At the r²SCAN+rVV10 level, tungsten(110) in contact with baddeleyite-structured zirconia(−111) shows a spacing of 1.54 Å. According to r²SCAN+rVV10, W(110) on HfO2(−111) (baddeleyite structure) has a spacing of 1.56 Å. According to r²SCAN+rVV10, scandium trialuminide (111) in contact with aluminum fluoride (01−12) has a spacing of 1.87 Å. At the r²SCAN+rVV10 level, nickel(001) in contact with baddeleyite-structured hafnium oxide (001) shows a spacing of 1.50 Å.